GFN1-xTB (tight binding) run on Ni₅PdIrCoSi₈ (Pm) finished: volume = 14.0 Å³ per atom
PET-OMat-S (machine-learned potential) run on Al₃In₅AsPSb₆ (Pm) finished: volume = 31.7 Å³ per atom
DFT-PBEsol run on BVS₄ (I4̄) finished: volume = 19.4 Å³ per atom
PET-OMat-S (machine-learned potential) run on AlGa₄B₃N₄As₄ (P3m1) finished: volume = 14.1 Å³ per atom